Computed values

Q: What does optB86b-vdW give for Al5 N4 P1 (Imm2, No. 44) (remark: doubtful: it includes the strain energy of another functional's geometry)?
A: The enthalpy of formation is -1.25 eV per atom.